Calculated properties

Al(N(CH3)2)3* + TaCl5* → Al(N(CH3)2)3Cl* + TaCl4* on the Al-terminated Al3Ta(110) surface was studied in rev-vdW-DF2 (remark: this method puts whole depositions too far uphill; the program warned about an electronic state), where its reaction energy E_rxn, non-interacting separate adsorbates equals -0.68 eV.
A surface Ti atom (bonded to 5 N, and to Si of the adsorbate; 0.1 Å below the adsorbate-free surface's top heavy atom) beside reacted SiCl4 (split into Cl3Si (on Ti) and Cl (on Ti)) on bare (100) face of TiN (coverage = 0.86/nm2) was studied in RPBE ΔSCF on r2SCAN+rVV10 geometries (remark: its lab check passed, but had no case like this; its calibration, in a metal, may not carry over; other products may be lower), where its Ti 2p3/2 binding energy (referenced to the Fermi level, calibrated to one measured line) equals 454.75 eV.
Within ωB97X-D3(BJ), the gas-phase oxidative addition Ru(C2H5)Cp(CO) + SiH2Cl2 → RuH(SiHCl2)(C2H5)Cp(CO) (remark: the bond is only partly broken in the product) is found to have a partial charge on the product's ruthenium atom (Hirshfeld scheme) of 0.31 e.
Within r2SCAN+rVV10//rev-vdW-DF2, C2H6 on Al-terminated θ-CuAl2(001) (remark: the same calculation in rev-vdW-DF2 missed its lab check) is found to have an Ead (negative = bound) of -0.20 eV and a formation energy (reference species: CH4(g), H2(g)) of 0.60 eV.
Within HSE06 ΔSCF on r2SCAN geometries, an oxygen divacancy in α-SnO (charge +2, atom: O with 4 Sn at 2.15 to 2.43 Å, 2.4 Å from the defect) (remark: such values missed their lab check) is found to have a ΔEB(O 1s) relative to the perfect crystal of 0.26 eV.
Within rev-vdW-DF2 on r2SCAN+rVV10 geometries, one He atom in amorphous phase of ZrO2 (one amorphous cell, at its Zr4O4 ring bottleneck, nearest atom 1.62 Å from the center in the gas-free matrix, minimum penetrant–matrix distance He–O 1.90 Å) (remark: not checked against measurements; a learned potential made the glass) is found to have an energy barrier for permeation from the gas phase to the highest saddle point on the most favourable path through the glass of 1.62 eV and a migration barrier from the lowest-energy site to the highest saddle point on the most favorable path through the glass of 1.41 eV.
Within r2SCAN-D4//ωB97X-D3(BJ), the gas-phase DEA pathway of Pt(CO)3 with Pt(CO)2⁻ as the ionic fragment and CO as the neutral fragment (remark: not checked against measurements) is found to have a minimum energy thermochemically required for the reaction at 0 K of 0.04 eV.
Rh/1T-ZrS2 monolayer with one upper-face S monovacancy (one Rh atom, no substrate) (adatom binding site reached from the lower side) was studied in r2SCAN+rVV10 (remark: the spin state depends on the k-mesh), where its Rh magnetic moment (Hirshfeld) equals 0.01 Bohr magnetons and its total magnetisation equals 1 Bohr magnetons.
In experiments on Al (Fm-3m), the work function is 4.1 eV (typical value). Within r2SCAN+rVV10 on rescaled PBEsol geometries, Al(775) surface in No. 225 (non-reconstructed, misoriented from the (111) plane) (remark: not checked against measurements) is found to have a work function φ of 4.15 eV.
Within scalar-relativistic PBE0, a neutral B atom interacting with a neutral Xe atom in vacuum (lowest-lying state found, measured from the free-atom dissociation limit) (remark: not checked against measurements) is found to have an interaction potential at an internuclear distance of 0.15 Å of 8897.8 eV, an interaction potential at an internuclear distance of 0.2 Å of 5201.0 eV, an interaction potential at an internuclear distance of 0.25 Å of 3247.6 eV, an interaction potential at an internuclear distance of 0.3 Å of 2144.8 eV, an interaction potential at an internuclear distance of 0.35 Å of 1494.9 eV and an interaction potential at an internuclear distance of 0.4 Å of 1087.3 eV.
Within transition-state theory on r2SCAN+rVV10, the reaction Al(CH3)3(g) → Al(CH3)2* + CH3* (dissociative adsorption; Al(CH3)2 goes to the P atom and CH3 to the Ga atom) at two bonded surface atoms (bare Ga and bare P) on clean GaP(110) (1.25 nm² cell) (remark: this method missed its lab check on barriers) is found to have a log10(k/s⁻¹) from the adsorbed state at 400 °C of 12.0, a log10(k/s⁻¹) from the adsorbed state at 550 °C of 12.2 and a log10(k/s⁻¹) from the adsorbed state at 700 °C of 12.3.
The reaction Cl* + H* → HCl(g) (recombinative desorption) at neighbouring atoms of two dimers in one row (Si-Cl and Si-H) on otherwise clean Si(001)-(2×1) with one Ga substituent in the nearest equivalent top site unbonded to the site (A = 2.36 nm² per surface cell) was studied in transition-state theory on r2SCAN+rVV10 (remark: this method missed its lab check on barriers; the products lie above the transition state; the saddle may be that of another motion), where its log10(k/s⁻¹) at 400 °C equals -4.1, its log10(k/s⁻¹) at 600 °C equals 0.2, its log10(k/s⁻¹) at 800 °C equals 3.0 and its log10(k/s⁻¹) at 1000 °C equals 4.9.
A PKA on the O sublattice of HfO2 (monoclinic baddeleyite, a < b < c, β = 99°, PKA site CN = 4 (Hf), N = 192 atoms, T = 0 K, recoil angle ≈ 3° to [-100] and 43° to a bonded neighbor's direction, O atom 2.2 Å ahead at impact parameter 1.2 Å, E_PKA = 20.6 eV, one MD run) was studied in r2SCAN molecular dynamics (remark: may be off, as a trajectory didn't conserve energy well), where its recoil atom displacement after 2.88 fs equals 0.45 angstrom, its recoil atom displacement after 3.62 fs equals 0.56 angstrom, its recoil atom displacement after 5.99 fs equals 0.89 angstrom, its recoil atom displacement after 8.77 fs equals 1.21 angstrom, its recoil atom displacement after 13.15 fs equals 1.60 angstrom and its recoil atom displacement after 19.08 fs equals 2.04 angstrom.
Within scalar-relativistic r2SCAN, a neutral P atom interacting with a neutral Ga atom in vacuum (lowest-energy electronic solution found) is found to have an energy of the highest occupied orbital at an internuclear distance of 0.5 Å of -3.92 eV, an energy of the highest occupied orbital at an internuclear distance of 0.6 Å of -7.45 eV, an energy of the highest occupied orbital at an internuclear distance of 0.7 Å of -7.49 eV, an energy of the highest occupied orbital at an internuclear distance of 0.8 Å of -7.66 eV, an energy of the highest occupied orbital at an internuclear distance of 0.9 Å of -7.80 eV and an energy of the highest occupied orbital at an internuclear distance of 1 Å of -7.89 eV.
Within r2SCAN-D4//ωB97X-D3(BJ), the homogeneous gas-phase protolytic reaction between WOF4 and HCOOH producing WO(HCOO)F3 and HF (remark: the same calculation in ωB97M-V missed its lab check on transition metals' reaction enthalpies) is found to have a H(products) − H(reactants) at 298 K of 21.0 kJ/mol.
Within ωB97M-V//ωB97X-D3(BJ), the gas-phase dissociation SiF4(NMe3)⁻ (in loosely held pieces) → SiF3(NMe3)⁻ (as loosely held pieces) + F (remark: not checked against measurements; the ion is at best metastable; a dipole-bound anion wouldn't show in this basis) is found to have a dissociation energy D_0 of 3.96 eV.